Computed values

[r2SCAN+rVV10] Cs₇Ca₂H₁₁ (C2/m), (321) slab: surface energy σ = 0.28 J/m²
[r²SCAN] FeAsSe (P21/c), (010) surface, no spin: surface energy σ = 1.14 J/m²
[r²SCAN] ScZrOs₂ (Fm-3m), (110) slab: surface energy σ = 2.53 J/m²
[r²SCAN] CaPbGe (Cmcm), (151) slab (remark: perhaps lowered by a distortion): surface energy σ = 0.40 J/m²